[PBEsol on r2SCAN+rVV10 geometries] free-standing (111) slab of cubic (Fm-3m) ZrO2 with 5 cation layers, each face with 2 O exchanged for NH per 45 Å² (remark: not checked against measurements; the film left that phase as it relaxed, and what it became depends on the search; sensitive to the arrangement of H): magnitude of the difference between its faces' vacuum levels = 0.00 eV
[HSE06 on r2SCAN+rVV10 geometries] unsupported (100) nanosheet comprising 6 cationic layers of m-Hf0.5Zr0.5O2 (P21/c), alternating Hf/Zr layers, 1 substitution(s) of 2 F for one O per 27 Å² cell on each side (remark: not checked against measurements): magnitude of the difference between its faces' vacuum levels = 0.01 eV
[r2SCAN+rVV10] 4-cation-layer brookite TiO2(210) slab in vacuum, HF adsorbed on both surfaces at 4 per 73 Å² each, indexed to lattice parameters 9.2, 5.4 and 5.1 Å (remark: not checked against measurements; sensitive to the arrangement of H): magnitude of the difference between its faces' vacuum levels = 0.00 eV, change in ionisation energy from the bare film (from the bulk band edge, mean of both faces) = 0.23 eV